Computed values

| Formula | Space group | Case | Theory | Remark | Result |
|---|---|---|---|---|---|
| SrSbPO6 | P312 | - | optPBE-vdW | - | effective mass of electrons 0.47 m_e |
| Li2HgBr4 | I-42m | at 0.5 GPa | DFT-HSE06 | - | theoretical band-gap energy 3.58 eV |
| CdZnSi2Ge2O10 | C2 | - | AM05+U | doubtful: it includes the strain energy of another functional's geometry | energy of mixing ΔE_mix (reference states: CdSiGeO5 and ZnSiGeO5, both in space group C2/c) 33.47 meV per atom |
| Cu2Ga2GeO6 | C2/m | at 9 GPa | PET-OMat-S (machine-learned potential) | - | mean atomic volume 11.4 Å^3/atom |
| AlIn3N3Sb | R3m | - | DFT-r2SCAN | - | mean atomic volume 18.2 Å^3/atom |
| Na2CdGeTe2Se2 | C2 | on the lattice of Ag2CdGeTe2Se2 | PET-OMAD-S (machine-learned potential) | - | lowest optical phonon frequency at Γ (imaginary shown as negative) 29.46 cm⁻¹ |
| Zn3Be2Se4Te | R3m | - | r2SCAN+D4 | - | theoretical lowest direct band-gap energy E_dir 2.121 eV |
| Zn3ZrSc2 | P4/mmm | - | DFT-PBEsol | - | mean atomic volume 17.9 Å^3/atom |